Formula & System & Functional & Remark & Isotropic ¹⁷O HFCC [MHz] & b(¹⁷O) in A∥ = a + 2b [MHz] \\
\hline
α-quartz SiO$_2$ & Va$_\text{Si}$, charge -3, spin 1/2, about C1 symmetry, nucleus: O with 1 Si at 1.61 Å, with the most spin & r²SCAN on HSE06 geometries & HSE06, which gave the structure, may spread the hole too far; in a test radical the isotropic part was over 25% off the all-electron value & -104 & -98.1 \\